The reaction O-H* + Ru(cymene)(chd) → O-Ru(cymene)(chd·H)* (Ru(cymene)(chd) = (1,3-cyclohexadiene)(p-cymene)ruthenium) at a full inhibitor layer of bis(dimethylamino)dimethylsilane (bound by SiMe2(NMe2)2 + H* → SiC4H12N* + C2H7N; 0.7 per nm²) on methylated a-SiO2 (SiOCH model) with 2.8 Si-CH3 and 1.4 OH per nm² (1.45 nm² cell, gas at 10 Pa) was studied in transition-state theory on ωB97M-V//r²SCAN+rVV10 (remark: not checked against measurements; from a constrained structure, not a true saddle; one patch of a glass that a learned potential made; the slab may have a lower form; with estimated vibrations), where its Ea(from adsorbed state, 250 °C) in the Arrhenius rate law equals 2.03 eV, its log10 of the rate constant from the adsorbed state in s⁻¹ at 250 °C equals -7.7, its common logarithm of the rate coefficient for the reverse process (per second) at 250 °C equals -2.5 and its log10 of the forward rate per site in s⁻¹ at 250 °C, ignoring the reverse reaction equals -14.1.
Within transition-state theory on rev-vdW-DF2//r²SCAN+rVV10, the reaction C3H9Si* + H2O → C3H10OSi + H* at a full inhibitor layer of chlorotrimethylsilane (bound by SiMe3Cl → SiC3H9* + Cl*; 2.0 per nm²) on bare W(110) (1.48 nm² cell, gas at 10 Pa) (remark: r2SCAN+rVV10 missed its lab check on layers' densities and losses; a higher saddle may lie on the way; includes a rearrangement of the surface; with estimated vibrations) is found to have an Ea(from adsorbed state, 250 °C) in the Arrhenius rate law of 0.52 eV and a log10 of the rate constant from the adsorbed state in s⁻¹ at 250 °C of 7.8.
Within transition-state theory on r²SCAN+rVV10, the reaction O-H* + InMe3 → O-InMe2* + CH4 (InMe3 = trimethylindium) on a-HfO2 with a surface OH coverage of 6.7 per nm² (1.19 nm² cell, gas at 10 Pa) (remark: this method missed its lab check on sticking probabilities; one patch of a glass that a learned potential made) is found to have an Ea(from adsorbed state, 250 °C) in the Arrhenius rate law of 0.33 eV, a log10 A (s⁻¹), reaction from the adsorbed state, 250 °C of 12.5, a log10 of the rate constant from the adsorbed state in s⁻¹ at 250 °C of 9.4, a common logarithm of the rate coefficient for the reverse process (per second) at 250 °C of 0.4 and a log10 γ (γ = reaction probability per collision) at 250 °C of 0.0.
The reaction [C11H19O2]* + Ru(tmm)(CO)3 → [C11H19O2]Ru(tmm)(CO)2* + CO (Ru(tmm)(CO)3 = tricarbonyl(trimethylenemethane)ruthenium) at a full inhibitor layer of 2,2,6,6-tetramethyl-3,5-heptanedione (enol) (bound by Hthd + NH2* → C11H19O2* + NH3; 1.7 per nm²) on amorphous Si3N4, surface groups: 4.3 NH2/nm² + 4.3 NH/nm² (1.16 nm² cell, gas at 10 Pa) was studied in transition-state theory on r²SCAN+rVV10 (remark: not checked against measurements; an unconfirmed saddle; its edge-sharing tetrahedra may be unusually reactive; one patch of a glass that a learned potential made; the slab has a lower form; with estimated vibrations), where its Ea(from adsorbed state, 250 °C) in the Arrhenius rate law equals 2.56 eV, its log10 A (s⁻¹), reaction from the adsorbed state, 250 °C equals 13.5, its log10 of the rate constant from the adsorbed state in s⁻¹ at 250 °C equals -11.2, its common logarithm of the rate coefficient for the reverse process (per second) at 250 °C equals 8.2 and its log10 γ (γ = reaction probability per collision) at 250 °C equals -24.8.
Within transition-state theory on r²SCAN+rVV10, the reaction Ru(EtCp)2 → C14H17Ru* + H* (by C-H scission; Ru(EtCp)2 = bis(ethylcyclopentadienyl)ruthenium) at a full inhibitor layer of 1,2,4-triazole (bound by triazole → C2H3N3*; 3.8 per nm²), less one molecule per cell, on bare Ru(0001) (1.57 nm² cell, gas at 10 Pa) (remark: not checked against measurements; with estimated vibrations) is found to have an Ea(from adsorbed state, 250 °C) in the Arrhenius rate law of 0.08 eV, a log10 A (s⁻¹), reaction from the adsorbed state, 250 °C of 12.8, a log10 of the rate constant from the adsorbed state in s⁻¹ at 250 °C of 12.0, a common logarithm of the rate coefficient for the reverse process (per second) at 250 °C of 5.9 and a log10 γ (γ = reaction probability per collision) at 250 °C of 0.0.
The reaction [CH3S]* + Ru(tmm)(CO)3 → [CH3S]Ru(tmm)(CO)2* + CO (Ru(tmm)(CO)3 = tricarbonyl(trimethylenemethane)ruthenium) at a full inhibitor layer of methanethiol (bound by MeSH → CH3S* + ½ H2; 6.1 per nm²) on bare Cu(111) (1.48 nm² cell, gas at 10 Pa) was studied in transition-state theory on optB88-vdW//r²SCAN+rVV10 (remark: not checked against measurements; an unconfirmed saddle; with estimated vibrations), where its Ea(from adsorbed state, 250 °C) in the Arrhenius rate law equals 1.87 eV, its log10 of the rate constant from the adsorbed state in s⁻¹ at 250 °C equals -5.0, its common logarithm of the rate coefficient for the reverse process (per second) at 250 °C equals 7.5 and its log10 γ (γ = reaction probability per collision) at 250 °C equals -17.1.
Within transition-state theory on rev-vdW-DF2//r²SCAN+rVV10, the reaction O-H* + SiMe(NMe2)3 → O-SiMe(NMe2)2* + HNMe2 (SiMe(NMe2)3 = tris(dimethylamino)(methyl)silane) on a-Al2O3 with a surface OH coverage of 7.2 per nm² (1.11 nm² cell, gas at 10 Pa) (remark: this method missed its lab check on sticking probabilities; a higher saddle may lie on the way; one patch of a glass that a learned potential made; the slab has a lower form) is found to have an Ea(from adsorbed state, 250 °C) in the Arrhenius rate law of 0.57 eV, a log10 of the rate constant from the adsorbed state in s⁻¹ at 250 °C of 6.2 and a log10 γ (γ = reaction probability per collision) at 250 °C of -9.1.